Simulation summary

compound, symmetry, method, remark, result
Mg2SiGeN4, Pc, DFT (PBEsol), -, electron effective mass m* 0.30 mₑ
monoclinic Al2S2IBr, "Cm, no. 8", DFT (PBEsol), doubtful: it includes the strain energy of another functional's geometry, enthalpy of formation -1.05 eV per atom